Calculated properties

Crystal & Theory & Remark & Dielectric constant κ (static) \\
\hline
amorphous In$_{23.8}$Sn$_{8.7}$W$_{3.6}$O$_{63.9}$ & r²SCAN & a learned potential made the glass & 15.747 \\
amorphous Al44Hf37Mg19 oxide & r²SCAN & a learned potential made the glass & 13.097 \\
amorphous Zr58La42 oxide & r²SCAN & a learned potential made the glass & 24.404 \\
amorphous Al–Ca–Si–O–N (28 at.% Al, 8.5 at.% Ca, 5.9 at.% Si, 47.8 at.% O and 9.8 at.% N) & r²SCAN & a learned potential made the glass & 9.068 \\
amorphous Zn$_{16.6}$Sn$_{9.5}$Al$_{8.7}$In$_{6.6}$O$_{58.6}$ & r²SCAN & a learned potential made the glass & 13.156 \\
amorphous Si–Al–O–N (22.1 at.% Si, 18.1 at.% Al, 37.1 at.% O and 22.7 at.% N) & r²SCAN & a learned potential made the glass & 7.917 \\
amorphous Zr–Al–O–N (35 at.% Zr, 3 at.% Al, 36.5 at.% O and 25.4 at.% N) & r²SCAN & a learned potential made the glass & 27.555 \\
amorphous Si–Zr–O–N (33 at.% Si, 4.9 at.% Zr, 34.8 at.% O and 27.3 at.% N) & r²SCAN & a learned potential made the glass & 7.397 \\
amorphous In$_{19.2}$Ga$_{10.7}$Zr$_{8.4}$O$_{61.7}$ & r²SCAN & a learned potential made the glass & 17.380 \\
amorphous Ta55Ge40Zn5 oxide & r²SCAN & a learned potential made the glass & 12.069 \\
amorphous Si$_{24.5}$Zn$_{13.2}$O$_{62.3}$ & r²SCAN & a learned potential made the glass & 6.061 \\
amorphous Hf$_{22.1}$Al$_{13.5}$O$_{64.4}$ & r²SCAN & a learned potential made the glass & 16.605 \\